Calculated properties

At the PBEsol level, Ga3Sc2AlPN5 (#143) shows a calculated energy band gap of 2.30 eV.
At the LDA level, Ir4PdPtNi2Si8 (#8) shows a DOS near E_F (about ±0.4 eV) of 0.262 states/eV per atom.
According to MACE-MPA-0 (machine-learned potential), the (110) surface of AgInS2 (Pna21) (10.6 Å film) has a specific surface energy of 0.40 J/m2.
At the PBE+D3(BJ) level, TaMoS2Se2 (#156) shows an a of 3.290 Å and a unit cell dimension c of 12.36 Å.
According to LDA, a neutral Mg vacancy (site 2 of 9) in Mg17Tl6Al6 (C2) (29-atom cell) (remark: doubtful) has a DOS near E_F (about ±0.4 eV) of 0.350 states/eV per atom.
At the PBE0@PBE level, a 2D slab of ordered In0.5Ga0.5Se (#160) (1 layer) shows a calculated energy band gap of 3.01 eV.
At the PBEsol level, S at the P position (SP) in Y2PCl3 (#123) (1 in 4) shows an a of 5.456 Å, a unit cell dimension c of 5.228 Å, an avg. dopant–NN distance (4 neighbors) of 2.769 Å and a relative change in mean atomic volume of -0.608 %.
According to PBE, a (010)-oriented surface of ordered Zr0.5Ti0.5Si (#26) (10.4 Å film) has a DOS near E_F (about ±0.2 eV) of 0.746 states/eV per atom.
At the rev-vdW-DF2 level, a 2D slab of ordered W0.5Mo0.5Te2 (#51) (2 layers) shows an ionization energy of 4.97 eV.
According to HSE06@PBE, a (11-20)-oriented surface of Cd2PI (#160) (4.3 Å film) has an electron affinity (EA) of 3.15 eV.
At the PET-OMat-S (machine-learned potential) level, a neutral W vacancy (site 1 of 2) in TaW2MoSe8 (Pmm2) (24-atom cell, from the pure elements) (remark: doubtful: it includes the strain energy of another functional's geometry) shows an E_form of 3.68 eV.
At the PBE level, ordered TaAs0.5P0.5 (#44) shows a DOS near E_F (about ±0.2 eV) of 0.139 states/eV per atom, a Hill shear modulus of 105.7 GPa and a Hill Young's modulus E_H of 267.4 GPa.